Within r2SCAN+rVV10, for the best-conducting or the mean polarisation, the mercury tantalum chloride Hg₄TaCl₆ (space group Cmcm, No. 63) is found to have a threshold energy for interband transitions to give ε″ = 1 (most conductive or averaged polarisation) of 3.09 eV and a ħω_p of the lowest plasmon (most conductive polarisation or polarisation average) of 2.85 eV.
Within r2SCAN+rVV10, for the best-conducting or the mean polarisation, ordered Ta₀.₅Nb₀.₅NCl (space group Pmm2, No. 25) is found to have a threshold energy for interband transitions to give ε″ = 1 (most conductive or averaged polarisation) of 0.35 eV and a ħω_p of the lowest plasmon (most conductive polarisation or polarisation average) of 2.79 eV.
Within r2SCAN+rVV10, for the best-conducting or the mean polarisation, the bismuth zinc fluoride BiZnF₆ (space group R-3, No. 148) is found to have a threshold energy for interband transitions to give ε″ = 1 (most conductive or averaged polarisation) of 1.80 eV and a ħω_p of the lowest plasmon (most conductive polarisation or polarisation average) of 1.18 eV.
TaMoSe2S2 (space group P-6m2) was studied in r2SCAN, for the best-conducting or the mean polarisation, where its threshold energy for interband transitions to give ε″ = 1 (most conductive or averaged polarisation) equals 0.41 eV and its ħω_p of the lowest plasmon (most conductive polarisation or polarisation average) equals 0.69 eV.
the sodium mercury iodide NaHgI (space group Cmcm, No. 63) was studied in r2SCAN+rVV10, for the best-conducting or the mean polarisation, where its threshold energy for interband transitions to give ε″ = 1 (most conductive or averaged polarisation) equals 0.39 eV and its ħω_p of the lowest plasmon (most conductive polarisation or polarisation average) equals 1.08 eV.
Na2Ag2I (space group R-3m) was studied in r2SCAN+rVV10, for the best-conducting or the mean polarisation, where its threshold energy for interband transitions to give ε″ = 1 (most conductive or averaged polarisation) equals 0.60 eV and its ħω_p of the lowest plasmon (most conductive polarisation or polarisation average) equals 2.94 eV.
Within r2SCAN, for the best-conducting or the mean polarisation, Li4H3 (space group R3m) is found to have a threshold energy for interband transitions to give ε″ = 1 (most conductive or averaged polarisation) of 4.43 eV and a ħω_p of the lowest plasmon (most conductive polarisation or polarisation average) of 1.98 eV.
Within r2SCAN+rVV10, for the best-conducting or the mean polarisation, the calcium gold phosphide CaAu₃P₂ (space group P6₃/mmc, No. 194) is found to have a threshold energy for interband transitions to give ε″ = 1 (most conductive or averaged polarisation) of 0.39 eV and a ħω_p of the lowest plasmon (most conductive polarisation or polarisation average) of 1.84 eV.
Within r2SCAN+rVV10, for the best-conducting or the mean polarisation, K2Ag3BH4 (space group R3) is found to have a threshold energy for interband transitions to give ε″ = 1 (most conductive or averaged polarisation) of 3.26 eV and a ħω_p of the lowest plasmon (most conductive polarisation or polarisation average) of 3.06 eV.
the strontium nitride Sr₂N (space group R-3m, No. 166) was studied in r2SCAN, for the best-conducting or the mean polarisation, where its threshold energy for interband transitions to give ε″ = 1 (most conductive or averaged polarisation) equals 1.48 eV and its ħω_p of the lowest plasmon (most conductive polarisation or polarisation average) equals 1.24 eV.
KB₄N₄ (space group P-6m2, No. 187) was studied in r2SCAN, for the best-conducting or the mean polarisation, where its threshold energy for interband transitions to give ε″ = 1 (most conductive or averaged polarisation) equals 5.31 eV and its ħω_p of the lowest plasmon (most conductive polarisation or polarisation average) equals 1.77 eV.